DFT results

AlOF (aluminum oxyfluoride) in Pmmn, orthorhombic, two-dimensional structure, 2 layers thick; r²SCAN+D4; ionization energy 8.39 eV
Hf2Zr2TiN5 in C2/m, monoclinic; r2SCAN; lattice constant a 10.56 Å; lattice constant b 3.186 Å; lattice constant c 7.800 Å
FeTaO4 in P21/c, (001) surface, 7.6 Å film; PBEsol (remark: not the ground state); magnetic moment 0.61 μB per atom
Na3I2Br in P-6m2, hexagonal; PBEsol; formation energy -1.47 eV per atom
NiAl3 in R-3m, Cd substituting for Al (3-fold site), 16.7% Cd; LDA; density of states within about 0.4 eV of the Fermi level 0.438 states/eV per atom
NbNiAl2 in I-4m2; PET-OMat-S (machine-learned potential); volume 14.8 Å³ per atom
MgZn3O4 in Amm2, neutral Mg interstitial, 32-atom cell; PBEsol; largest shift of a host atom 1.350 Å
PdSi (palladium monosilicide) in Pmmn, orthorhombic; PBEsol; lattice constant a 3.331 Å; lattice constant b 3.352 Å; lattice constant c 5.003 Å; density 7.998 g/cm³; mean distance to the nearest neighbour 2.461 Å; shortest distance between two atoms 2.461 Å; vs measured: PdSi (MnP type, Pnma): density 7.62 g/cm³ (X-ray density)
α-beryllium oxide(11-20) surface, 5.4 Å thick; PBE0@PBE; electron affinity 0.84 eV; vs measured: BeO (P63mc): electron affinity 1.5 eV
LaBiAl2O6 in I-42m; PBEsol; lattice constant a 5.311 Å; lattice constant c 7.610 Å
TaN (tantalum nitride) in P-62m, hexagonal, (10-10) facet, 6.0 Å thick; PBE; work function 3.24 eV; vs measured: TaN (phase not stated): work function 4.3 eV (film, approximate, gate metal)
GeP in C2/m, sheet, 3 layers; LDA; electron affinity 4.32 eV